Task: estimate the v2-sregTM result for a neutral Al-on-P antisite (next to 4 Al) in GaAl5P2As4 (space group P3m1) (48-atom cell) (remark: doubtful).
Answer: total magnetization of the cell 0.222 μB and largest atomic spin magnetic moment 0.020 μB

Task: estimate the r2SCAN meta-GGA result for AlGaP₂Te₄Se₄ (space group P1).
Answer: theoretical VBM–CBM gap 0.9 eV

Task: estimate the DFT (PBEsol) result for neutral palladium on the scandium site (PdSc) in Sc₂PdCu (space group Fm3̄m) (32-atom supercell, referenced to the pure elements).
Answer: formation enthalpy 0.2 eV

Q: What does HSE06 hybrid DFT give for a (110) slab of Ti₃TaNb (space group C2/m) (9.6 Å thick)?
A: The density of electronic states g(E) within roughly 0.2 eV on either side of the Fermi level is 0.957 states/eV per atom.